Simulation summary

monoclinic Cs₃BaBiZrTe₃ [#14] by HSE06 => theoretical least direct gap 1.86 eV
FeSb2 [Pnnm], (010) surface by r2SCAN => work function 4.81 eV
orthorhombic CdMnO₃ [#62] by r2SCAN+U => theoretical Kane energy of the transition across the least direct gap 0.00 eV, theoretical height of the onset of absorption above the band gap 0.29 eV, birefringence at 589 nm 0.200, refractive index at 589 nm 2.62
monoclinic YTa₂O₅N [#4], (110) face by r2SCAN (remark: may be polar) => surface energy 1.32 J/m2
tetragonal BaZnSnBi [#139] by r2SCAN+rVV10 => volume 31.1 Å³/atom
γ-Y₂Si₂O₇ by r2SCAN => shear modulus 66 GPa, Young's modulus 172 GPa; vs lab value: shear modulus = 61 GPa (γ, ceramic), Young's modulus = 155 GPa (γ, ceramic)
monoclinic Lu₂Sc₄SiS₅ [#12] by r2SCAN => density 5.26 g/cm³, energy above competing phases 13 meV/atom, cohesive energy 5.60 eV/atom, states at Fermi level 0.41 per eV per atom
rhombohedral LiTi₄Ru₆SnSb₃ [#160] by r2SCAN+rVV10 => electron mass in the lightest direction 0.84 mₑ, electron mass in the heaviest direction 1.05 mₑ, electrons' distance to the next band at their edge 0.21 eV, electrons' least distance to the next band, among the states near their edge 0.10 eV, distance from the electrons' edge to the other spin's 0.00 eV, hole mass in the lightest direction 0.47 mₑ
rhombohedral FeRu₃Si₄ [#166] by r2SCAN => shear modulus 106 GPa, Young's modulus 281 GPa
trigonal TiVC₂ [#164], (101̄4) face by r2SCAN => surface energy 1.49 J/m2
Cs3ZrTeBr5 [Cmmm] by HSE06 => theoretical band gap 1.71 eV
cubic TiAuGa [#216] by r2SCAN => shear modulus 52 GPa, Young's modulus 137 GPa
hexagonal Ru₂Os₄Ir [#194] by r2SCAN => density 19.72 g/cm³, energy above competing phases 2 meV/atom, cohesive energy 7.48 eV/atom, states at Fermi level 0.67 per eV per atom
hexagonal Zr₃O [#182] by r2SCAN => net magnetic moment 0.00 μB/atom
hexagonal CrTe [#194] by r2SCAN (remark: with spin-orbit coupling) => energy above competing phases 42 meV/atom
rhombohedral Al₃Si₅As₃ [#160] by r2SCAN => density 3.11 g/cm³, energy above competing phases 39 meV/atom, cohesive energy 4.19 eV/atom, states at Fermi level 0.06 per eV per atom